First-principles data

crystal & space group & method & result \\
\hline
tantalum niobium boride TaNb$_{2}$B$_{2}$ & P4/mbm, #127 & r2SCAN & real part of the relative permittivity at 633 nm 5.2; ε″(633 nm) 24 \\
barium tin iodide Ba$_{3}$SnI$_{2}$ & C2/m, #12 & r2SCAN+rVV10 & first-neighbor distance r(Ba–Sn) 3.39 angstrom; first-neighbor distance r(Ba–I) 3.56 angstrom \\
NpTe$_{2}$I$_{2}$ & C2/m, #12 & r2SCAN+rVV10 & largest on-site spin moment (sphere-integrated) 3.57 Bohr magnetons \\
Sc2ZnAl & Fm-3m & r2SCAN & formation enthalpy -0.45 eV per atom \\
Y-Ti-Al compound Y$_{2}$TiAl$_{3}$ & R$\bar{3}$m, #166 & r2SCAN & density of states at the Fermi level 0.30 per eV per atom \\
La$_{4}$Br$_{5}$Cl & C2/m, #12 & r2SCAN+rVV10 & C$_{11}$ 64.3 GPa; C$_{12}$ 15.0 GPa; C$_{13}$ 8.7 GPa; C$_{22}$ 61.2 GPa; C$_{23}$ 35.3 GPa; C$_{33}$ 51.0 GPa \\
lithium beryllium boride LiBeB$_{14}$ & Imma, #74 & r2SCAN & intensity reflection coefficient at 450 nm 21 %; intensity reflection coefficient at 550 nm 15 %; intensity reflection coefficient at 633 nm 15 %; intensity reflection coefficient at 650 nm 16 % \\
Sc-Cu-Zn compound Sc$_{4}$CuZn & P4/mmm, #123 & r2SCAN & wavelength of the reflectance dip 650 nm; reflectance R(λ$_{dip}$) 48 % \\
Mn14CoRu & Cmmm & r2SCAN & formation enthalpy -0.05 eV per atom \\
tantalum rhodium selenide TaRhSe$_{4}$ & Pmn2$_{1}$, #31 & r2SCAN+rVV10 & mean atoms-in-molecules (AIM) basin volume for Rh 14.9 Å3; mean atoms-in-molecules (AIM) basin volume for Ta 12.9 Å3; mean atoms-in-molecules (AIM) basin volume for Se 25.8 Å3 \\
scandium hafnium antimonide ScHfSb & I4/mmm, #139 & r2SCAN & intensity reflection coefficient at 450 nm 38 %; intensity reflection coefficient at 550 nm 41 %; intensity reflection coefficient at 633 nm 48 %; intensity reflection coefficient at 650 nm 48 % \\
TiNbVAl & F-43m & r2SCAN & per-atom electron population of the occupied Ti(3d) states 2.8; occupied Ti 3d band center relative to the Fermi level -1.44 eV; per-atom electron population of the occupied Nb(4d) states 4.5; occupied Nb 4d band center relative to the Fermi level -1.59 eV; per-atom electron population of the occupied V(3d) states 3.8; occupied V 3d band center relative to the Fermi level -1.30 eV \\